First-principles data

ZrNb2Al4(112) slab (space group I4/mmm) by DFT (r2SCAN) → E_surf 2.05 J/m2
SrAu2Ga2(112) slab (space group P4/nmm) by DFT (r2SCAN) → E_surf 0.77 J/m2
VS2Cl2 (space group P-1), (01-2) surface by r2SCAN+D4 → E_surf 0.19 J/m2
Sr23BeHf4O32(110) slab (space group Cmmm) by DFT (r2SCAN) → E_surf 0.57 J/m2
Sc4Sb3(211) slab (space group I-43d) by DFT (r2SCAN) → E_surf 1.06 J/m2
Ca16HfGe15N32(121) slab (space group I-4) by DFT (r2SCAN) (remark: may be polar) → E_surf 1.68 J/m2
K2BrCl(10-14) slab (space group R-3m) by DFT (r2SCAN) → E_surf 0.14 J/m2
barium manganate(V) (space group R-3m), (01-15)-oriented surface by r2SCAN+rVV10 → E_surf 0.77 J/m2
Pd5SnP(001) slab (space group P4/mmm) by DFT (r2SCAN) → E_surf 1.29 J/m2
KBi5Nb4O18(151) slab (space group Cm) by DFT (r2SCAN) → E_surf 0.83 J/m2
Cs8Hg7TiH8F48(010) slab (space group Cm) by DFT (r2SCAN) (remark: perhaps lowered by a distortion) → E_surf 0.26 J/m2
Zr3Ru4In(01-18) slab (space group R-3m) by DFT (r2SCAN) → E_surf 2.23 J/m2